When the Cd(Au) defect in Au in I4/mmm, #139 (1 in 36) is calculated with GAM, the electronic DOS in a window of about ±0.4 eV centered on the Fermi energy is 0.267 states/eV per atom.

We ran LAK on the (100) surface of Pb3S2Se in Immm (8.4 Å film) (remark: doubtful: it includes the strain energy of another functional's geometry) and found that its surface energy σ is 0.25 J m-2.

When the Au(Co) defect in cubic Laves phase TiCo2 (1 in 16) is calculated with r2SCAN, the electronic DOS in a window of about ±0.4 eV centered on the Fermi energy is 1.111 states/eV per atom, the spin polarisation near the Fermi level is -34.95 % and the maximum atom-resolved spin moment is 1.389 μB.

When the Zn(Mn) defect in LaMnSiN in P4/nmm, #129 (1 in 8) is calculated with r2SCAN, the electronic DOS in a window of about ±0.4 eV centered on the Fermi energy is 0.397 states/eV per atom, the spin polarisation near the Fermi level is -15.27 %, the net spin magnetic moment per cell is 14.03 μB and the maximum atom-resolved spin moment is 2.494 μB.

When Ta2WMoO11 in R3m is calculated with HSE06, the calculated Eg (direct) is 4.181 eV.

When NbMo3S3Se5 in Cm, #8 is calculated with r2SCAN+rVV10, the a-axis lattice constant is 26.13 Å, the b is 3.302 Å and the lattice constant c is 5.713 Å.

We ran MS0 on the Al(V) defect in scheelite ScVO4 (1 in 8) and found that its net spin magnetic moment per cell is 2 μB and its maximum atom-resolved spin moment is 0.336 μB.

When the Sn(Sb) defect (site 2 of 3) in In5As2Sb3 in Cm, #8 (1 in 9) is calculated with r2SCAN, the a-axis lattice constant is 14.96 Å, the b is 4.492 Å, the lattice constant c is 11.04 Å, the mean dopant–neighbour distance over the 4 closest atoms is 2.779 Å and the lattice volume change on a per-atom basis is -0.488 %.

We ran PBEsol on the Sn(Pb) defect in pyrite-type PbO2 (1 in 16) and found that its substitution energy is -2.34 eV.

When C substituting for N in Hf3ZrN in Pm-3m (1 in 8) is calculated with r2SCAN+SOC, the electronic DOS in a window of about ±0.4 eV centered on the Fermi energy is 0.833 states/eV per atom.

We ran SevenNet-l3i5 (machine-learned potential) on Rh5Sn in Cmmm (remark: without LO-TO splitting) and found that its top zone-centre optical mode is 187 1/cm.

We ran TM on the (001) surface of Sn3Se4 in C2/m (18.6 Å film) and found that its electronic DOS in a window of about ±0.2 eV centered on the Fermi energy is 0.371 states/eV per atom.

When the neutral V(S) defect in 2H-CrS2 in P63/mmc, #194 (24-atom cell) is calculated with r2SCAN+rVV10 (remark: doubtful: the moment doesn't fit the electron count, so bands are partly filled on this k-mesh), the net spin magnetic moment per cell is 4.125 μB and the maximum atom-resolved spin moment is 1.765 μB.

We ran r2SCAN+rVV10 on the Sb(Sn) defect (site 2 of 3) in Sn3PtS3Se5 in P3m1, #156 (1 in 9) and found that its substitution energy is 1.03 eV.

We ran PBEsol on the Pt2Cu5(001) surface in C2/c, #15 (17.0 Å film) and found that its workfunction is 4.81 eV.

We ran r2SCAN+SOC on the (100) surface of Y2Pd2In in P4/mbm (11.5 Å film) and found that its calculated band-gap energy is 0.00 eV.